DFT results

r2SCAN+rVV10 predicts that K₅(O₂)Br₃ (Pcca, orthorhombic) has a D_calc of 2.68 g/cc, a decomposition energy (negative if stable) of 18 meV/atom and a cohesive energy per atom of 3.14 eV/atom. r²SCAN gives NdZn₂Si₂ (I4/mmm, tetragonal) a D_calc of 6.09 g/cc, a decomposition energy (negative if stable) of 65 meV/atom and a DOS(EF) of 0.31 per eV per atom. r²SCAN gives SmNiBC (P4/nmm) a D_calc of 7.61 g/cc, a decomposition energy (negative if stable) of -19 meV/atom and a DOS(EF) of 0.19 per eV per atom. r²SCAN predicts that Al5RhTe3O18 (Cmm2) has a D_calc of 5.67 g/cc, a decomposition energy (negative if stable) of 5 meV/atom and a cohesive energy per atom of 5.16 eV/atom. r2SCAN+rVV10 gives Ge5Te4I (I4/mmm) a D_calc of 6.16 g/cc, a decomposition energy (negative if stable) of 164 meV/atom, a cohesive energy per atom of 3.11 eV/atom and a DOS(EF) of 0.49 per eV per atom. r2SCAN+rVV10 gives Ba₂SiP₄ (I4̄2d, tetragonal) a D_calc of 3.93 g/cc, a decomposition energy (negative if stable) of -24 meV/atom and a cohesive energy per atom of 4.32 eV/atom. r²SCAN gives ZnAu2SnS4 (C2/m) a D_calc of 6.68 g/cc, a decomposition energy (negative if stable) of 63 meV/atom and a cohesive energy per atom of 3.33 eV/atom. In experiments on Ga2O (phase not stated), the density is 4.77 g/cm³. r²SCAN gives gallium suboxide (P3̄m1, trigonal) a D_calc of 5.46 g/cc, a cohesive energy per atom of 3.48 eV/atom and a DOS(EF) of 0.156 per eV per atom. r²SCAN gives Be3MoN4 (Pmn21) a D_calc of 4.21 g/cc and a cohesive energy per atom of 5.43 eV/atom. In experiments on CdV2O6 (C2/m), the density is 4280 kg/m³. r2SCAN+D4 predicts that brannerite-type cadmium metavanadate (C2/m, monoclinic) has a D_calc of 4.86 g/cc and a decomposition energy (negative if stable) of -18 meV/atom. r2SCAN+rVV10 predicts that La3Al2O7 (I4/mmm) has a D_calc of 6.79 g/cc, a decomposition energy (negative if stable) of 57 meV/atom, a cohesive energy per atom of 6.90 eV/atom and a DOS(EF) of 0.19 per eV per atom. r²SCAN predicts that Li3MgHf8Zr4N16 (I4/mmm) has a D_calc of 9.52 g/cc, a decomposition energy (negative if stable) of 29 meV/atom, a cohesive energy per atom of 6.69 eV/atom and a DOS(EF) of 0.12 per eV per atom. r2SCAN+rVV10 gives LuSbTe₃ (R3̄m, rhombohedral) a D_calc of 6.83 g/cc, a decomposition energy (negative if stable) of 36 meV/atom and a cohesive energy per atom of 3.78 eV/atom. HSE predicts that NdDyBiO₄Cl (P4mm, tetragonal) has a D_calc of 7.31 g/cc and a decomposition energy (negative if stable) of 40 meV/atom. r²SCAN gives Ag₂AuSn₅P₆ (Cm, monoclinic) a D_calc of 6.12 g/cc, a decomposition energy (negative if stable) of 33 meV/atom and a cohesive energy per atom of 3.31 eV/atom. r2SCAN+rVV10 gives Na4CoGa3O8 (R-3m) a D_calc of 5.13 g/cc, a decomposition energy (negative if stable) of 8 meV/atom and a cohesive energy per atom of 4.56 eV/atom. r²SCAN gives CaLa(O₂)₂F (Cm, monoclinic) a D_calc of 4.96 g/cc, a decomposition energy (negative if stable) of 56 meV/atom and a cohesive energy per atom of 5.27 eV/atom. Measurements on NaI (Fm-3m) find a density of 3.67 g/cm³ (undoped). Measurements on NaI (phase not stated) find a cohesive energy of 507 kJ/mol (sum over several changes of state). r²SCAN gives sodium iodide (P6₃/mmc, hexagonal) (no spin) a D_calc of 3.03 g/cc and a cohesive energy per atom of 2.60 eV/atom. r²SCAN predicts that TaW (Fd3̄m, cubic) has a D_calc of 18.07 g/cc, a decomposition energy (negative if stable) of 39 meV/atom, a cohesive energy per atom of 8.03 eV/atom and a DOS(EF) of 0.73 per eV per atom. r²SCAN predicts that BeInGaSnAs₄ (I4̄, tetragonal) has a D_calc of 5.33 g/cc, a decomposition energy (negative if stable) of 11 meV/atom and a cohesive energy per atom of 3.28 eV/atom. r²SCAN predicts that Tm₄B₆O₁₅ (C2/c, monoclinic) has a D_calc of 7.09 g/cc and a decomposition energy (negative if stable) of 37 meV/atom. r²SCAN gives LaPb₃O (P4/nmm, tetragonal) a D_calc of 9.48 g/cc, a decomposition energy (negative if stable) of 31 meV/atom, a cohesive energy per atom of 4.42 eV/atom and a DOS(EF) of 0.33 per eV per atom. r²SCAN predicts that Ti7Ta5C9 (Cm) has a D_calc of 9.12 g/cc, a decomposition energy (negative if stable) of 15 meV/atom, a cohesive energy per atom of 7.61 eV/atom and a DOS(EF) of 0.137 per eV per atom. r2SCAN+rVV10 predicts that Rb₂NaCaBiSe (P4/nmm, tetragonal) has a D_calc of 3.97 g/cc, a decomposition energy (negative if stable) of 44 meV/atom and a cohesive energy per atom of 2.78 eV/atom.